DFT results

[r2SCAN on HSE06 geometries] silicon, interstitial iridium, charge 0, spin 1/2, about Cs symmetry, nucleus: Ir with 6 Si at 2.33 to 2.44 Å, part of the defect, 2.33 Å from the atom with the most spin (remark: transition-metal guests' couplings missed their lab check; the orbital term is left out, and may be large; the isotropic part lacks core polarization; in a test radical the isotropic part was over 25% off the all-electron value): axial ¹⁹³Ir hyperfine coupling b (A∥ = a + 2b) = -3.58 MHz
[HSE06] monoclinic IGZO [P2/m, #10], iridium substituting for gallium, Ga and Zn ordered in rows, charge +3, spin 1/2, about Cs symmetry, nucleus: Ir with 5 O at 1.79 to 2.04 Å, part of the defect and with the most spin (remark: transition-metal guests' couplings missed their lab check; the orbital term is left out, and may be large; the isotropic part lacks core polarization; in a test radical the isotropic part was over 25% off the all-electron value): axial ¹⁹³Ir hyperfine coupling b (A∥ = a + 2b) = -18.6 MHz